DFT results

methylated amorphous SiO2 (a model of SiOCH), with 2.8 Si-CH3 and 1.4 OH per nm², reaction O-[C3H9Si]* + Ir(acac)3 → O-Ir(acac)2* + [C3H9Si]acac (Ir(acac)3 = tris(acetylacetonato)iridium) at a full inhibitor layer of (dimethylamino)trimethylsilane (bound by SiMe3(NMe2) + H* → SiC3H9* + C2H7N; 0.7 per nm²), 1.45 nm² cell, gas at 10 Pa | transition-state theory on HSE06-D3(BJ)//r²SCAN+rVV10 (remark: not checked against measurements; crowded by its periodic images; from a constrained structure, not a true saddle; one patch of a glass that a learned potential made; the slab may have a lower form; with estimated vibrations) | log10 of the rate constant of the reaction from the adsorbed state in s⁻¹ (250 °C) -32.9
β-Si₃N₄(0001) (surface groups per nm²: 6.0 Si-H, 6.0 NH), reaction Si-H* + HfCl4 → Si-HfCl3* + HCl, at a gas pressure of 10 Pa, in a 1.50 nm² simulation cell | transition-state theory on ωB97M-V//r²SCAN+rVV10 (remark: r2SCAN+rVV10 missed its lab check on sticking probabilities; with estimated vibrations) | log10 of the rate constant of the reaction from the adsorbed state in s⁻¹ (250 °C) -12.4
H-passivated Si(100)-2×1 with each dimer atom bonded to one H, reaction Si-H* + EtOH → Si-OEt* + H2 (EtOH = ethanol), at a gas pressure of 10 Pa, in a 1.18 nm² simulation cell | transition-state theory on rev-vdW-DF2//r²SCAN+rVV10 (remark: this method missed its lab check on sticking probabilities; with estimated vibrations) | log10 of the rate constant of the reaction from the adsorbed state in s⁻¹ (250 °C) -0.1
amorphous HfO2 with 6.7 OH per nm², reaction O-H* + Hf(MeCp)2Me2 → O-Hf(MeCp)Me2* + MeCpH (Hf(MeCp)2Me2 = dimethylbis(methylcyclopentadienyl)hafnium) at a full inhibitor layer of butanethiol (bound by BuSH + OH* → C4H9S* + H2O; 3.3 per nm²), 1.19 nm² cell, gas at 10 Pa | transition-state theory on HSE06-D3(BJ)//r²SCAN+rVV10 (remark: not checked against measurements; a higher saddle may lie on the way; a surface atom is drawn up, over an unknown barrier; an unconfirmed saddle; one patch of a glass that a learned potential made; with estimated vibrations) | log10 of the rate constant of the reaction from the adsorbed state in s⁻¹ (250 °C) -17.1
amorphous Al2O3 with 7.2 OH per nm², reaction Ru(tmm)(CO)3 → Ru(tmm)(CO)2* + CO (Ru(tmm)(CO)3 = tricarbonyl(trimethylenemethane)ruthenium) at a full inhibitor layer of ethanol (bound by EtOH + OH* → C2H5O* + H2O; 5.4 per nm²), 1.11 nm² cell, gas at 10 Pa | transition-state theory on optB88-vdW//r²SCAN+rVV10 (remark: not checked against measurements; from a constrained structure, not a true saddle; one patch of a glass that a learned potential made; the slab has a lower form; with estimated vibrations) | log10 of the rate constant of the reaction from the adsorbed state in s⁻¹ (250 °C) -34.9
bare W(110) slab, reaction [CH2O]* + Ru(EtCp)2 → EtCp* + [CH2O]Ru(EtCp)* (Ru(EtCp)2 = bis(ethylcyclopentadienyl)ruthenium) at a full inhibitor layer of trimethoxy(propyl)silane (bound by Si(nPr)(OMe)3 → SiC5H13O2* + CH2O* + ½ H2; 2.0 per nm²), at a gas pressure of 10 Pa, in a 1.48 nm² simulation cell | transition-state theory on rev-vdW-DF2//r²SCAN+rVV10 (remark: not checked against measurements; from a constrained structure, not a true saddle; with estimated vibrations) | log10 of the rate constant of the reaction from the adsorbed state in s⁻¹ (250 °C) -39.4
bare Ru(0001), reaction Hf(OtBu)4 → Hf(OtBu)3* + OtBu* (Hf(OtBu)4 = tetrakis(tert-butoxo)hafnium) at a full inhibitor layer of pyridine (bound by pyridine → pyridine*; 2.5 per nm²), less one molecule per cell,, 1.57 nm² cell, gas at 10 Pa | transition-state theory on optB88-vdW//r²SCAN+rVV10 (remark: not checked against measurements; from a constrained structure, not a true saddle; with estimated vibrations) | log10 of the rate constant of the reaction from the adsorbed state in s⁻¹ (250 °C) 3.5